DFT results

With HSE06 on r²SCAN geometries, we obtain for B_Si at the C core of the 90° Shockley partial dislocation in cubic CSi (F-43m) (Burgers vector 1/6⟨112⟩, line along ⟨110⟩, glide plane (111), core structure: glide set, with the double-period reconstruction, one defect per 12.3 Å of line) (remark: the same calculation in r2SCAN missed its lab check in Si) a defect–dislocation binding energy at EF = EV + 0.55 eV, positive for attraction of 1.77 eV and a defect–dislocation binding energy at EF = EV + 2.23 eV, positive for attraction of 0.54 eV.